DFT results

diffusion of the Ni vacancy along the coincidence interface of Si-terminated NiSi2(111) with Ti-terminated TiN(111), lattices matched 7:12 by surface cells, in-plane rotation 10.9°, TiN lattice strained to fit by -2.8% and -2.8% by DFT (PBEsol) (remark: the same calculation in r2SCAN missed its lab check; an idealized interface) → segregation energy relative to the same defect in bulk NiSi2 (negative = favourable) -0.37 eV